crystal  space group  system  theory  remark  isotropic hf interaction constant a of ⁶⁹Ga [MHz]  b(⁶⁹Ga) (axial hf term, A∥ = a + 2b) [MHz]
wurtzite GaN  P63mc  B on Ga's site next to Mn on Ga's site, charge -1, spin 5/2, about C1 symmetry, nucleus: Ga with 4 N at 1.91 to 1.96 Å, 3.2 Å from the atom with the most spin  PBEsol on HSE06 geometries  the isotropic part lacks core polarization  10.2  0.62